Crystal	Space group	System	Theory	Remark	Result
A-type lanthanum oxide	-	defect pair of a La monovacancy and N substituting for O, lowest-energy structure taken separately for each charge	r²SCAN	not checked against measurements	charge-state transition level (2+/+) referenced to the VBM 1.59 eV; pressure coefficient of ε(+2/+1) − E_V -28 meV/GPa; pressure coefficient of the (+2/+1) transition level relative to the conduction band, as depth below the CBM 30 meV/GPa
+2 charged peroxide defect (self-trapped holes) in melt-quenched amorphous InGaZnO4 (270 K/ps)	-	on atoms within a few Å of an O site at the top of the valence band, originally bonded to Zn at 1.84 Å, Ga at 1.89 Å, Zn at 1.92 Å	HSE06 (relaxed in HSE06)	a learned potential made the glass; not checked against measurements, and a related check on crystals missed; one site in one model	effective correlation energy U -0.09 eV
Si-N bond breaking by H2O (H2SO4-assisted, aqueous, Si3N4 cluster model SiF3-NHSiH3)	-	1 M pre-complexed etchant, +3 explicit H2O, associative route	ωB97M-V/SMD//B3LYP-D4	this method missed its lab check; rough, as its top isn't a saddle; ωB97M-V's Si-N barriers are far below those from measured etch rates	gas-phase electronic component of the free-energy barrier at 25 °C 8.6 kJ mol⁻¹; continuum solvation contribution to the Gibbs energy of activation at 25 °C 64.8 kJ mol⁻¹; ZPE part of the Gibbs barrier (25 °C) -16.6 kJ mol⁻¹; thermal enthalpy component of the free energy barrier at 25 °C 4.5 kJ mol⁻¹; entropic contribution (−TΔS‡) to the Gibbs free energy of activation at 25 °C -11.6 kJ mol⁻¹
tetragonal molybdenum disilicide (MoSi2)	I4/mmm, tetragonal	Pd_Mo at the (110) stacking fault, R = 1/4[1-11]	r²SCAN	not checked against measurements	segregation energy at the site closest to the fault plane (negative = bound) 0.541 eV; minimum segregation energy among sites near the fault, negative if attractive -0.079 eV
2H-WSe2	P63/mmc	interstitial H	HSE06	not checked against measurements	full width at half maximum of the emission band at 300 K for hole capture at charge 0 0.37 eV
strontium- and fluorine-doped TiO2 anatase (1 Sr in place of titanium and 2 F in place of oxygen in 8 formula units)	-	lowest-energy configuration found, zero stress	r2SCAN+rVV10	this method missed its lab check; these methods wrongly put other TiO2 phases below rutile	total energy with respect to the rutile phase -116.0 meV per formula unit
anatase TiO2 with 1 Al for Ti and 1 V for Ti in 16 formula units	-	lowest arrangement found, stress-free, space group P1, the ideal anatase cell's axes a ≤ b	r2SCAN+rVV10	not checked against measurements	lattice constant a 3.759 Å; lattice parameter b 3.773 Å; c-axis length 9.459 Å; formula unit volume V_fu 33.53 Å^3; max. cell-angle deviation from 90° 0.2 deg
TiO2/ZrO2 superlattice (rutile phase, (100) stacking)	-	period of 5 + 1 cation planes, relaxed to zero stress, P2, referred to the parent rutile axes	PBEsol	not checked against measurements; the rutile cell can't hold a distortion that may lower it; functionals disagree on how polar it is; undoped rutile TiO2 comes out much too soft	site-averaged Ti polar displacement δ_a 0.000 Å; average Ti polar off-centering along b 0.000 Å; c component of the average Ti polar displacement 0.119 Å
hydroxylated m-HfO2(-111) with terminal and bridging OH coverages of 2.3 and 2.3 nm⁻²	-	N atom (in C2H7N, which has no bond to the surface; bonded to H and 2 C) of reacted Hf(NMe2)4 (split into C6H18HfN3 (on Hf and O) and C2H7N (with H from the slab, with no bond to the surface)), at a coverage of 0.76/nm²	r2SCAN ΔSCF on r2SCAN+rVV10 geometries	not checked against measurements; other products may be lower	N 1s core-electron binding energy shift (ΔCEBE) relative to N coordinated by 2 C and one Hf in the free TDMAH molecule 1.16 eV; initial-state N 1s CLS vs N bonded to 2 C and Hf in Hf(NMe2)4(g) 1.28 eV; screening component of ΔE_B(N 1s) vs. N bound to 2 C and Hf in TDMAH vapor -0.12 eV
the reaction Al(MeCp)(CH3)* → Al(MeCp)* + CH3* on Al/Sc-terminated Al3Sc(111)	-	-	harmonic transition-state theory on rev-vdW-DF2	this method missed its lab check on barriers	lg(k_fwd/s⁻¹) at 200 °C 5.8; lg(k_fwd/s⁻¹) at 300 °C 7.0; lg(k_fwd/s⁻¹) at 400 °C 7.9; log10 of the reverse rate constant in s⁻¹ at 300 °C, per site at unit coverages 5.9
gaseous Si(OH)2(OMe)	-	name: dihydroxo(methoxo)silicon	ωB97X-D3(BJ)	-	net Hirshfeld charge on the Si atom 0.41 e; Hirshfeld charge per hydroxo ligand -0.14 e; Hirshfeld partial charge on the methoxido ligand -0.14 e; net Hirshfeld spin population at the Si site 0.70; Hirshfeld spin per OH ligand 0.10; Hirshfeld spin population on the methoxy ligand 0.10
bare (0001)-oriented ruthenium surface	-	surface Ru atom (bonded to 9 Ru, and to Mo of the adsorbate; 0.1 Å above the adsorbate-free surface's top heavy atom) beside the adsorbed product of the step MoO2Cl2 → MoOCl2* + O*, at a coverage of 0.99/nm²	r2SCAN ΔSCF on r2SCAN+rVV10 geometries	its lab check passed, but had no case like this; the product may have lower forms	Ru 3d5/2 BE (vs. E_F, one-point calibration to experiment) 279.88 eV; ΔE_B(Ru 3d5/2) relative to the substrate line -0.11 eV; initial-state contribution to the Ru 3d5/2 core-level shift relative to the substrate peak -0.21 eV; Ru 3d5/2 final-state shift vs. the substrate line 0.10 eV
Cu (111), bare	-	reaction SiMe3Cl → SiMe3* + Cl* (SiMe3Cl = chlorotrimethylsilane), in-plane cell area 0.88 nm², pressure of the gas 10 Pa	transition-state theory on r2SCAN+rVV10	this method missed its lab check on sticking probabilities	k_B T² d ln k/dT for the reaction from the adsorbed state at 250 °C 0.95 eV; base-10 logarithm of the Arrhenius A factor for reaction from the adsorbed precursor state in s⁻¹ at 250 °C 12.1; base-10 logarithm of the unimolecular rate constant from the adsorbed state in s⁻¹ at 250 °C 2.9; log10 k_r (reverse reaction, k_r in s⁻¹) at 250 °C -0.9; log10(r_fwd / s⁻¹) per site at 250 °C, reverse reaction neglected -3.7
hydrogen interstitial (H_i) in amorphous In-Ga oxide with In:Ga = 1:1	-	site mean	HSE06	a learned potential made the glass; not checked against measurements; in r2SCAN it would probably ionise first at some sites	ΔE‡ of the lowest-barrier H hop among metals, defect charge -1 0.84 eV
alpha-quartz SiO2	P3221	C on Si's site next to a vacancy of O, charge +1, spin 1/2, about C1 symmetry, nucleus: Si with 3 O at 1.62 Å, with the most spin	PBEsol on HSE06 geometries	this charge is never the stable one	local spin population from Voronoi analysis 0.670 electrons
aqueous Si(OSiH3)2(SiH3)-SiH3	-	before any attack on the bond shown by the dash	ωB97M-V/SMD//B3LYP-D4	-	Wiberg bond order between the central Si and the leaving Si 0.93; IAO-derived charge of the silicon center 1.06 e; IAO charge q(Si) of the leaving atom 0.34 e; highest occupied MO energy -9.104 eV; LUMO energy (may be a diffuse state) 0.824 eV
gaseous SiCl(NMe2)3⁺	-	doublet, cation of: chlorotris(dimethylamino)silane	ωB97X-D3(BJ)	-	largest N–Si–N bond angle 112 deg
substitutional defect (CH3)_N in an unsupported h-BN monolayer	-	-	r2SCAN+rVV10 with spin–orbit coupling	one charge is never the lowest in HSE06 (negative U); the conduction band edge is a weakly bound state; such values missed their lab check	charge-state transition level (2+/+) under the CBM 6.69 eV; charge-state transition level (-/2-) under the CBM 0.45 eV
cubic cobalt disilicide (CoSi2)	Fm-3m, cubic	freestanding 0.44 nm (100) film, 3 atomic planes, both outermost planes Si, [011] transport at 300 K	r²SCAN	not checked against measurements	ballistic conductance per unit width 7.59 G₀/nm; conductance per unit cross-section in the ballistic limit 1.33 ×10¹⁵ S/m²; ballistic conductance per unit area relative to bulk 1.66; ratio of electrical conductivity to that of the bulk for a common constant relaxation time 1.78
unpassivated silicon (100) in the p(2×2) tilted-dimer structure	-	C atom (bonded to O and S, and to Si of the surface) of intact adsorbed COS, at a coverage of 0.85/nm²	r2SCAN ΔSCF on r2SCAN+rVV10 geometries	not checked against measurements; partly dissociated, with a bond stretched by over 18%; less sure, as electrons probably drifted into a level that the hole pulls down	C 1s core-level shift with respect to the C atom bound to O and S in gaseous COS -4.03 eV; final-state (screening) part of the C 1s shift (relative to C bonded to O and S in gaseous COS) -3.12 eV
isolated neutral C–Ta atom pair	-	lowest state found, head-on (180° c.m. scattering), c.m. energies	scalar-relativistic LDA	not checked against measurements; lacks spin-orbit coupling, which matters here	minimum internuclear distance at a collision energy of 1 eV 1.295 Å; minimum internuclear distance at a collision energy of 3 eV 1.261 Å; minimum internuclear distance at a collision energy of 10 eV 1.173 Å; minimum internuclear distance at a collision energy of 30 eV 1.032 Å; minimum internuclear distance at a collision energy of 100 eV 0.829 Å
amorphous Ga-Zn mixed oxide with a molar Ga-to-Zn ratio of 5:1	-	O atom (bonded to 2 Ga and 2 Zn; 2.88 Å from the defect) at interstitial H (charge -1; as H on metal; nearest metals Ga at 1.6 Å, Ga at 2.5 Å, Ga at 2.8 Å, Ga at 3.0 Å and Ga at 3.3 Å)	HSE06 on r2SCAN geometries	such values missed their lab check; a learned potential made the glass; usually not the lowest form at this charge; the sign means little, as η is near 1	C_Q(¹⁷O) 2.42 MHz
Mo(110)/a-Al2O3/Mo(110) stack	-	-	PBEsol	one small model of the interface	Bader charge transfer to the electrode per interface area, in electrons gained -1.94 per nm²
gas-phase reaction SiMe3(NEtMe) → SiMe2(NEtMe) + Me	-	-	a collision-limit estimate on ωB97M-V//PBE0-D3(BJ)	not checked against measurements	log10 of an upper bound on the high-pressure rate constant in s⁻¹ at 200 °C -24.0; log10 of an upper bound on the high-pressure rate constant in s⁻¹ at 300 °C -16.6; log10 of an upper bound on the high-pressure rate constant in s⁻¹ at 400 °C -11.4